- baddeleyite-type HfO2, complex formed by the O self-interstitial and a Nb-for-Hf substitution (O_i–Nb_Hf), charge 0, spin 1/2, about C1 symmetry, nucleus: O with 3 Hf at 2.05 to 2.10 Å, 4.4 Å from the atom with the most spin: PBEsol on HSE06 geometries (remark: this charge is never the stable one) ¹⁷O Fermi contact term -4.99 MHz, A_dip(¹⁷O) (A∥ = A_iso + 2A_dip) -4.29 MHz, local spin population from Voronoi analysis 0.026 electrons